DFT results

When CsCaCl3 (No. 167) is calculated with hybrid DFT (HSE06), the theoretical Eg^dir is 6.87 eV.